DFT results

When a sheet of SnSSe (-1.2% biaxial strain in its plane) is calculated with PBEsol, the min. optical phonon freq. at Γ (imag. as negative) is 134.6 cm⁻¹. When B2 MgAg (Pm-3m) (-1.5% biaxial strain in the (111) plane) is calculated with vdW-DF-C09, the min. optical phonon freq. at Γ (imag. as negative) is 214.8 cm⁻¹. When TiSi (No. 65) (ε_[001] = -2.4%, uniaxial) is calculated with PBE+rVV10L, the min. optical phonon freq. at Γ (imag. as negative) is 137.1 cm⁻¹. When MgLa2S4 (No. 227) is calculated with PET-OMat-S (machine-learned potential), the min. optical phonon freq. at Γ (imag. as negative) is 27.80 cm⁻¹. When Sr2BrI3 (No. 156) is calculated with BLYP+D3, the min. optical phonon freq. at Γ (imag. as negative) is 29.60 cm⁻¹. When Cd3SeTe2 (No. 186) is calculated with PBE, the min. optical phonon freq. at Γ (imag. as negative) is 13.55 cm⁻¹. When MgZnO2 (No. 156) ((11-20) biaxial strain, ε = +1%) is calculated with PBEsol, the min. optical phonon freq. at Γ (imag. as negative) is 129.3 cm⁻¹ and the average electronic part of the relative permittivity is 3.818. When SrSc2HfO6 (R32) is calculated with PBEsol, the min. optical phonon freq. at Γ (imag. as negative) is -214.9 cm⁻¹. We ran PBEsol on ZnGeN2 (R3m) and found that its min. optical phonon freq. at Γ (imag. as negative) is 119.0 cm⁻¹. We ran PBE on Al2PSb (No. 160) and found that its min. optical phonon freq. at Γ (imag. as negative) is 74.54 cm⁻¹. We ran PBE+D3(BJ) on InGaSeTe (No. 187) and found that its min. optical phonon freq. at Γ (imag. as negative) is 18.17 cm⁻¹. We ran PBEsol on CdHgZnTe3 (No. 156) ((0001) biaxial strain, ε = -3.6%) and found that its min. optical phonon freq. at Γ (imag. as negative) is 21.32 cm⁻¹.